DFT results

## Hf2Rh2Cu2InAl (space group No. 115)
r2SCAN meta-GGA results
plasma frequency: 4.14 eV
v_F,rms: 4.33 ×10⁵ m/s
ρ_0λ product: 12.7 ×10⁻¹⁶ Ω m²
minimum plasma frequency: 4.13 eV
highest plasma frequency ω_p in any direction: 4.17 eV
resistivity scaling figure of merit ρλ for the best axis: 12.6 ×10⁻¹⁶ Ω m²

## TiIr2Cu (space group P4/mmm)
r2SCAN meta-GGA results
plasma frequency: 4.46 eV
v_F,rms: 3.74 ×10⁵ m/s
ρ_0λ product: 10.9 ×10⁻¹⁶ Ω m²
minimum plasma frequency: 3.20 eV
highest plasma frequency ω_p in any direction: 4.97 eV
resistivity scaling figure of merit ρλ for the best axis: 8.79 ×10⁻¹⁶ Ω m²

## TiPdPt14 (space group P4/mmm)
r2SCAN meta-GGA results
plasma frequency: 4.96 eV
v_F,rms: 3.20 ×10⁵ m/s
ρ_0λ product: 7.22 ×10⁻¹⁶ Ω m²
minimum plasma frequency: 4.73 eV
highest plasma frequency ω_p in any direction: 5.06 eV
resistivity scaling figure of merit ρλ for the best axis: 7.03 ×10⁻¹⁶ Ω m²

## La8CoNi2Ir (space group No. 10)
r2SCAN meta-GGA results
plasma frequency: 2.32 eV
v_F,rms: 3.00 ×10⁵ m/s
ρ_0λ product: 29.7 ×10⁻¹⁶ Ω m²
minimum plasma frequency: 1.95 eV
highest plasma frequency ω_p in any direction: 2.76 eV
resistivity scaling figure of merit ρλ for the best axis: 22.0 ×10⁻¹⁶ Ω m²

## Ni3Ga2Te2 (space group No. 166)
r2SCAN meta-GGA results
plasma frequency: 2.22 eV
v_F,rms: 2.94 ×10⁵ m/s
ρ_0λ product: 31.3 ×10⁻¹⁶ Ω m²
minimum plasma frequency: 2.03 eV
highest plasma frequency ω_p in any direction: 2.57 eV
resistivity scaling figure of merit ρλ for the best axis: 24.7 ×10⁻¹⁶ Ω m²

## Hf4ZnIn2 (space group No. 65)
r2SCAN meta-GGA results
plasma frequency: 3.61 eV
v_F,rms: 4.29 ×10⁵ m/s
ρ_0λ product: 17.5 ×10⁻¹⁶ Ω m²
minimum plasma frequency: 1.88 eV
highest plasma frequency ω_p in any direction: 4.62 eV
resistivity scaling figure of merit ρλ for the best axis: 10.7 ×10⁻¹⁶ Ω m²

## RhPdSb (space group No. 129)
r2SCAN meta-GGA results
plasma frequency: 3.35 eV
v_F,rms: 6.91 ×10⁵ m/s
ρ_0λ product: 30.9 ×10⁻¹⁶ Ω m²
minimum plasma frequency: 2.72 eV
highest plasma frequency ω_p in any direction: 3.62 eV
resistivity scaling figure of merit ρλ for the best axis: 27.3 ×10⁻¹⁶ Ω m²

## GdCuSi2 (space group No. 63)
r2SCAN meta-GGA results
plasma frequency: 3.28 eV
v_F,rms: 5.61 ×10⁵ m/s
ρ_0λ product: 27.1 ×10⁻¹⁶ Ω m²
minimum plasma frequency: 3.11 eV
highest plasma frequency ω_p in any direction: 3.47 eV
resistivity scaling figure of merit ρλ for the best axis: 25.1 ×10⁻¹⁶ Ω m²

## YSc2B6 (space group No. 191)
r2SCAN meta-GGA results
plasma frequency: 5.10 eV
v_F,rms: 6.12 ×10⁵ m/s
ρ_0λ product: 12.1 ×10⁻¹⁶ Ω m²
minimum plasma frequency: 4.99 eV
highest plasma frequency ω_p in any direction: 5.15 eV
resistivity scaling figure of merit ρλ for the best axis: 11.6 ×10⁻¹⁶ Ω m²

## Y7Au2S2 (space group No. 44)
r2SCAN meta-GGA results
plasma frequency: 2.01 eV
v_F,rms: 2.87 ×10⁵ m/s
ρ_0λ product: 36.8 ×10⁻¹⁶ Ω m²
minimum plasma frequency: 1.12 eV
highest plasma frequency ω_p in any direction: 3.10 eV
resistivity scaling figure of merit ρλ for the best axis: 16.2 ×10⁻¹⁶ Ω m²

## LaMnCuP2 (space group No. 119)
r2SCAN meta-GGA results
plasma frequency: 1.88 eV
v_F,rms: 3.59 ×10⁵ m/s
ρ_0λ product: 53.1 ×10⁻¹⁶ Ω m²
minimum plasma frequency: 1.85 eV
highest plasma frequency ω_p in any direction: 1.94 eV
resistivity scaling figure of merit ρλ for the best axis: 49.5 ×10⁻¹⁶ Ω m²

## V2CuAl (space group No. 123)
r2SCAN meta-GGA results
plasma frequency: 3.48 eV
v_F,rms: 3.72 ×10⁵ m/s
ρ_0λ product: 16.0 ×10⁻¹⁶ Ω m²
minimum plasma frequency: 2.98 eV
highest plasma frequency ω_p in any direction: 3.70 eV
resistivity scaling figure of merit ρλ for the best axis: 15.1 ×10⁻¹⁶ Ω m²

## Ba2Mg12In5 (space group R-3m)
r2SCAN meta-GGA results
plasma frequency: 3.41 eV
v_F,rms: 6.04 ×10⁵ m/s
ρ_0λ product: 27.3 ×10⁻¹⁶ Ω m²
minimum plasma frequency: 3.09 eV
highest plasma frequency ω_p in any direction: 3.56 eV
resistivity scaling figure of merit ρλ for the best axis: 25.1 ×10⁻¹⁶ Ω m²

## LaRhPF (space group P4/nmm)
r2SCAN meta-GGA results
plasma frequency: 1.74 eV
v_F,rms: 3.11 ×10⁵ m/s
ρ_0λ product: 55.6 ×10⁻¹⁶ Ω m²
minimum plasma frequency: 0.90 eV
highest plasma frequency ω_p in any direction: 2.03 eV
resistivity scaling figure of merit ρλ for the best axis: 41.1 ×10⁻¹⁶ Ω m²

## MoNi6Al (space group No. 123)
r2SCAN meta-GGA results
plasma frequency: 2.77 eV
v_F,rms: 1.96 ×10⁵ m/s
ρ_0λ product: 15.0 ×10⁻¹⁶ Ω m²
minimum plasma frequency: 2.23 eV
highest plasma frequency ω_p in any direction: 3.01 eV
resistivity scaling figure of merit ρλ for the best axis: 12.2 ×10⁻¹⁶ Ω m²

## Ba7In2SbN2 (space group No. 65)
r2SCAN+rVV10 results
plasma frequency: 1.24 eV
v_F,rms: 2.57 ×10⁵ m/s
ρ_0λ product: 84.8 ×10⁻¹⁶ Ω m²
minimum plasma frequency: 0.49 eV
highest plasma frequency ω_p in any direction: 1.49 eV
resistivity scaling figure of merit ρλ for the best axis: 59.5 ×10⁻¹⁶ Ω m²

## BaAuZn2 (space group No. 160)
r2SCAN meta-GGA results
plasma frequency: 5.01 eV
v_F,rms: 7.10 ×10⁵ m/s
ρ_0λ product: 15.8 ×10⁻¹⁶ Ω m²
minimum plasma frequency: 2.78 eV
highest plasma frequency ω_p in any direction: 5.82 eV
resistivity scaling figure of merit ρλ for the best axis: 12.3 ×10⁻¹⁶ Ω m²

## TiVMo2 (space group No. 216)
r2SCAN meta-GGA results
plasma frequency: 4.39 eV
v_F,rms: 3.61 ×10⁵ m/s
ρ_0λ product: 10.0 ×10⁻¹⁶ Ω m²

## ZrCr2 (space group I41/amd)
r2SCAN meta-GGA results
plasma frequency: 2.69 eV
v_F,rms: 2.48 ×10⁵ m/s
ρ_0λ product: 18.0 ×10⁻¹⁶ Ω m²
minimum plasma frequency: 2.58 eV
highest plasma frequency ω_p in any direction: 2.91 eV
resistivity scaling figure of merit ρλ for the best axis: 15.2 ×10⁻¹⁶ Ω m²

## Hf3Rh2Si3 (space group No. 63)
r2SCAN meta-GGA results
plasma frequency: 3.19 eV
v_F,rms: 3.36 ×10⁵ m/s
ρ_0λ product: 18.2 ×10⁻¹⁶ Ω m²
minimum plasma frequency: 3.10 eV
highest plasma frequency ω_p in any direction: 3.29 eV
resistivity scaling figure of merit ρλ for the best axis: 16.4 ×10⁻¹⁶ Ω m²

## Ba3PdIn3Sn2 (space group No. 189)
r2SCAN meta-GGA results
plasma frequency: 2.87 eV
v_F,rms: 4.23 ×10⁵ m/s
ρ_0λ product: 27.9 ×10⁻¹⁶ Ω m²
minimum plasma frequency: 2.41 eV
highest plasma frequency ω_p in any direction: 3.08 eV
resistivity scaling figure of merit ρλ for the best axis: 24.9 ×10⁻¹⁶ Ω m²

## Nb4AuIn (space group No. 65)
r2SCAN meta-GGA results
plasma frequency: 4.96 eV
v_F,rms: 5.47 ×10⁵ m/s
ρ_0λ product: 12.3 ×10⁻¹⁶ Ω m²
minimum plasma frequency: 3.78 eV
highest plasma frequency ω_p in any direction: 5.65 eV
resistivity scaling figure of merit ρλ for the best axis: 9.60 ×10⁻¹⁶ Ω m²

## La5RhSn2 (space group Pbam)
r2SCAN meta-GGA results
plasma frequency: 1.83 eV
v_F,rms: 2.22 ×10⁵ m/s
ρ_0λ product: 35.0 ×10⁻¹⁶ Ω m²
minimum plasma frequency: 1.45 eV
highest plasma frequency ω_p in any direction: 2.09 eV
resistivity scaling figure of merit ρλ for the best axis: 28.4 ×10⁻¹⁶ Ω m²

## Pu7PBr12 (space group No. 148)
r2SCAN+U results
plasma frequency: 0.32 eV
v_F,rms: 0.35 ×10⁵ m/s
ρ_0λ product: 203 ×10⁻¹⁶ Ω m²
minimum plasma frequency: 0.32 eV
highest plasma frequency ω_p in any direction: 0.33 eV
resistivity scaling figure of merit ρλ for the best axis: 188 ×10⁻¹⁶ Ω m²

## HfZrRhCu (space group F-43m)
r2SCAN meta-GGA results
plasma frequency: 4.80 eV
v_F,rms: 4.29 ×10⁵ m/s
ρ_0λ product: 9.54 ×10⁻¹⁶ Ω m²

## Y3Rh2Au (space group P4/mmm)
r2SCAN meta-GGA results
plasma frequency: 5.16 eV
v_F,rms: 6.13 ×10⁵ m/s
ρ_0λ product: 12.4 ×10⁻¹⁶ Ω m²
minimum plasma frequency: 5.05 eV
highest plasma frequency ω_p in any direction: 5.38 eV
resistivity scaling figure of merit ρλ for the best axis: 12.3 ×10⁻¹⁶ Ω m²

## Y3Mg3CuSn2 (space group No. 189)
r2SCAN meta-GGA results
plasma frequency: 1.45 eV
v_F,rms: 2.58 ×10⁵ m/s
ρ_0λ product: 65.8 ×10⁻¹⁶ Ω m²
minimum plasma frequency: 1.24 eV
highest plasma frequency ω_p in any direction: 1.79 eV
resistivity scaling figure of merit ρλ for the best axis: 48.4 ×10⁻¹⁶ Ω m²

## ScTaNb4 (space group No. 2)
r2SCAN meta-GGA results
plasma frequency: 4.79 eV
v_F,rms: 3.77 ×10⁵ m/s
ρ_0λ product: 8.60 ×10⁻¹⁶ Ω m²
minimum plasma frequency: 3.80 eV
highest plasma frequency ω_p in any direction: 5.79 eV
resistivity scaling figure of merit ρλ for the best axis: 6.20 ×10⁻¹⁶ Ω m²

## BaIn(AsO4)2 (space group No. 12)
r2SCAN meta-GGA results
plasma frequency: 1.08 eV
v_F,rms: 1.38 ×10⁵ m/s
ρ_0λ product: 67.6 ×10⁻¹⁶ Ω m²
minimum plasma frequency: 0.32 eV
highest plasma frequency ω_p in any direction: 1.74 eV
resistivity scaling figure of merit ρλ for the best axis: 29.8 ×10⁻¹⁶ Ω m²

## La8GaBi5 (space group No. 82)
r2SCAN+rVV10 results
plasma frequency: 1.34 eV
v_F,rms: 1.80 ×10⁵ m/s
ρ_0λ product: 54.6 ×10⁻¹⁶ Ω m²
minimum plasma frequency: 1.17 eV
highest plasma frequency ω_p in any direction: 1.41 eV
resistivity scaling figure of merit ρλ for the best axis: 49.3 ×10⁻¹⁶ Ω m²

## Ni2PaTeO8 (space group No. 65)
r2SCAN+U results
plasma frequency: 1.67 eV
v_F,rms: 2.39 ×10⁵ m/s
ρ_0λ product: 46.1 ×10⁻¹⁶ Ω m²
minimum plasma frequency: 1.08 eV
highest plasma frequency ω_p in any direction: 2.04 eV
resistivity scaling figure of merit ρλ for the best axis: 32.8 ×10⁻¹⁶ Ω m²

## Ti4GeC2S (space group No. 187)
r2SCAN meta-GGA results
plasma frequency: 3.31 eV
v_F,rms: 3.64 ×10⁵ m/s
ρ_0λ product: 17.6 ×10⁻¹⁶ Ω m²
minimum plasma frequency: 2.80 eV
highest plasma frequency ω_p in any direction: 3.54 eV
resistivity scaling figure of merit ρλ for the best axis: 15.7 ×10⁻¹⁶ Ω m²